Crystal  Symmetry  Case  Functional  Surface energy [J/m2]
tetragonal BaMgAu(101) surface  #129  4.0 Å thick film  DFT-r2SCAN  0.64